Computed values

vdW-DF-C09 predicts that ordered Sc₀.₆In₀.₄N [R3̄m, No. 166] (uniaxially strained by +2% along [0001], zero transverse strain) has a hole mass (harmonic mean over directions) of 0.418 m_e.
PBE+D3(BJ) predicts that W₂MoReS₈ [P3m1, No. 156] ((0001) in-plane biaxial strain of -0.8%) has a strain normal to the (0001) plane of 0.449 %.
PBEsol gives layered LiCoO₂ ((112̄0) in-plane biaxial strain of -0.5%) (remark: doubtful) a hole mass (harmonic mean over directions) of 3.545 m_e.
PBEsol gives ZrCr₂N₃ [P3̄m1, No. 164] a net moment of 0.81 μB/atom.